Computed values

[BEEF-vdW] NaLiO₂ [P6̄m2, #187] (remark: without LO-TO splitting): top optical phonon = 667 cm-1